Simulation summary

Crystal	Symmetry	System	Method	Remark	Isotropic hyperfine parameter a(⁶⁹Ga) [MHz]	b(⁶⁹Ga) (axial hf term, A∥ = a + 2b) [MHz]
monoclinic gallium oxide	-	zinc–lithium complex (Zn_Ga–Li_i), charge +2, spin 1, on the Ga site with 4 O at a mean 1.84 Å, about Cs symmetry, nucleus: Ga with 4 O at 1.82 to 1.86 Å, 3.25 Å from the atom with the most spin, mean of 2 alike	r²SCAN on HSE06 geometries	the isotropic part lacks core polarization; in a test radical the isotropic part was over 25% off the all-electron value	-13.4	0.32
wurtzite gallium nitride	P63mc, No. 186	aluminum–boron complex (AlGa–BGa), charge +1, spin 1/2, about Cs symmetry, nucleus: Ga with 4 N at 1.93 to 2.05 Å, 5.21 Å from the atom with the most spin	PBEsol on HSE06 geometries	the isotropic part lacks core polarization	-10.9	1.32
zinc-blende gallium arsenide	-	gallium–tellurium complex (GaAs–TeAs), charge 0, spin 1/2, about Cs symmetry, nucleus: Ga with 4 As at 2.46 Å, 6.18 Å from the atom with the most spin	PBEsol on HSE06 geometries	the isotropic part lacks core polarization	40.5	6.78
zinc-blende GaP	F-43m	N on P's site next to a vacancy of P, charge 0, spin 1/2, about C1 symmetry, nucleus: Ga with 3 P at 2.38 to 2.48 Å, 3.94 Å from the atom with the most spin	r²SCAN on HSE06 geometries	this charge is never the stable one; the isotropic part lacks core polarization; in a test radical the isotropic part was over 25% off the all-electron value	521	15.4